Simulation summary

When TiZrHfSe₆ (Cm, monoclinic) is calculated with MS-B86bl (remark: doubtful: it includes the strain energy of another functional's geometry), the ΔH_f is -1.24 eV atom⁻¹.